Within HSE06 at r²SCAN's lattice, Ti on Si's site next to interstitial O in 4H-SiC [P63mc] (4H polytype, charge 0, Cs symmetry, local vibrational mode: the highest of 2, an asymmetric C-O-Si stretch) (remark: the structure may be metastable in r2SCAN) is found to have a harmonic vibrational wavenumber of 1269 cm⁻¹.